Simulation summary

TaZrBa2O6 [Fm-3m]; MACE-MPA-0 (machine-learned potential) (remark: doubtful: the cell and its end members may not have kept one structure); energy of mixing from BaZrO3 and BaTaO3 in the Pm-3m structure: -6.159 meV/atom